rutile-type RuO2, +3% biaxial strain in the (110) plane by DFT (PBEsol) (remark: without LO-TO splitting) -> highest zone-center phonon frequency 696 cm⁻¹ [expt.: unstrained RuO2 (rutile, P42/mnm): highest zone-centre phonon = 716 cm⁻¹ (single crystal, B2g, highest of Raman-active modes only, Raman scattering)]
Sb3AlAs4 in P3m1, on the lattice of In3AlAs4 by r2SCAN meta-GGA (remark: without LO-TO splitting) -> highest zone-center phonon frequency 347 cm⁻¹
Ca2ScWS3O3 in P1, no. 1 by r2SCAN meta-GGA -> formation energy -2.27 eV per atom
LaYMgAl in Imm2, no. 44 by r²SCAN+SOC -> density of states within about 0.4 eV of the Fermi level 0.623 states/eV per atom
Re2CoSn3 in Cmmm, no. 65 by HSE06 hybrid DFT -> formation energy 0.32 eV per atom
Mg2ZrTi3O10 in Cm, no. 8 by r2SCAN meta-GGA -> volume 11.9 Å³ per atom
Ga3AlP3N in R3m by r2SCAN meta-GGA -> lowest optical phonon at the zone centre (negative if imaginary) 71.27 cm⁻¹
ScTeH in P-6m2, no. 187 by PBEsol on HSE06 bands+SOC -> electron mobility at 300 K (mean over directions) 251.0 cm²/(V s), electron mobility at 300 K (in the basal plane) 192.4 cm²/(V s), electron mobility at 300 K (along c) 368.2 cm²/(V s), hole mobility at 300 K (mean over directions) 1451 cm²/(V s), hole mobility at 300 K (in the basal plane) 1950 cm²/(V s), hole mobility at 300 K (along c) 451.7 cm²/(V s)